Calculated properties

Q: What does r²SCAN+rVV10 give for Rb5AuP2 (P63/mmc)?
A: The volume is 35 Å^3/atom.

Q: What does DFT-r2SCAN give for Sc3Ru4Sn (R-3m)?
A: The volume is 16 Å^3/atom.

Q: What does DFT-r2SCAN give for Mn2Pd8P (Immm)?
A: The volume is 15 Å^3/atom.

Q: What does DFT-r2SCAN give for AgTi3Se6 (R-3)?
A: The volume is 22 Å^3/atom.